Formula, Space group, Case, Theory, Result, measured
Sn7Ti10, P-31m, -, r2SCAN meta-GGA, elastic constant C11 199 GPa; elastic constant C12 76.4 GPa; elastic constant C13 51.9 GPa; elastic constant C33 218 GPa; elastic constant C44 53.3 GPa; elastic constant C15 18.9 GPa, -
Sn2FeZr3Hf3, P-62m, -, r2SCAN meta-GGA, maximum local spin magnetic moment μ_spin within a sphere 1.63 μ_B, -
Sc4IrAg3, P4/mmm, -, r2SCAN meta-GGA, 3d orbital population per Sc atom (occupied states) 1.8; normalized first moment of the occupied Sc 3d projected density of states about E_F -2.15 eV; 5d orbital population per Ir atom (occupied states) 8.2; normalized first moment of the occupied Ir 5d projected density of states about E_F -3.13 eV; 4d orbital population per Ag atom (occupied states) 9.7; normalized first moment of the occupied Ag 4d projected density of states about E_F -5.36 eV, -
AlAsO4, P21, -, r2SCAN meta-GGA, formation energy per atom -2.15 eV atom⁻¹, AlAsO4 (P3121): formation enthalpy -1431.1 kJ/mol (298.15 K)
Pd5La2, Cccm, -, r2SCAN meta-GGA, La 5d partial density of states at the Fermi level per eV per La atom 0.45; La 4f partial density of states at the Fermi level per eV per La atom 0.034; Pd 4d partial density of states at the Fermi level per eV per Pd atom 0.10, -
AuRuBa2N, P4/mmm, -, r2SCAN+rVV10, formation energy per atom -0.59 eV atom⁻¹, -
PdZrGe, Pnma, -, r2SCAN meta-GGA, product of resistivity and electron mean free path along the least favourable axis 239 ×10⁻¹⁶ Ω m², -
IrNiCo2, I-4m2, -, r2SCAN meta-GGA, avg. Im ε_inter for λ from 800 to 2500 nm 50, -
VZn2O4, C2/m, -, r2SCAN+U, m(V) 0.82 μ_B, -
MgNiRuSn, F-43m, 99Ru Mössbauer spectrum, r2SCAN meta-GGA, isomer shift (IS) at the Ru site relative to Ru metal -0.61 mm/s; eQV_zz(Ru) 0.00 mm/s, -
Bi6Au2Pt, P-31m, -, r2SCAN+rVV10, width of the energy range where the principal components of Re ε differ in sign 0.00 eV; avg. Im ε_inter for λ from 800 to 2500 nm 68, -
RaPdO3, P63/mmc, -, r2SCAN meta-GGA, mean atomic volume 15.6 Å³ per atom, -
Sc2S2IBr, Pmm2, -, r2SCAN+rVV10, "m_h* along a 0.23 m_0; m*_h,b 1.2 m_0; hole eff. mass (c direction) 3.3 m_0", -
Au4AtCl3, Cmm2, -, r2SCAN + SOC, valence-band spin-splitting energy 27 meV; spin-splitting coefficient α_VB 0.50 eV Å; magnitude of the conduction-band spin splitting 25 meV; linear spin-splitting coefficient of the conduction band 0.33 eV Å, -
MoV2Hf, Immm, -, r2SCAN meta-GGA, product of resistivity and electron mean free path along the least favourable axis 17.7 ×10⁻¹⁶ Ω m², -
Au5LaS4, P-1, -, r2SCAN meta-GGA, elastic constant C11 46.0 GPa; elastic constant C12 25.7 GPa; elastic constant C13 26.9 GPa; elastic constant C22 46.1 GPa; elastic constant C23 37.7 GPa; elastic constant C33 82.3 GPa, -